Cu_5/TiN(111)-Ti (clean surface, Ti-terminated), unreacted with the surface by RPBE (remark: the same calculation in r2SCAN+rVV10 missed its lab check; a larger cell may hold a lower, longer shape; the program warned about an electronic state; the slab's magnetism may be an artefact) → energy of the heaped or upright form less the flat-lying form 1.04 eV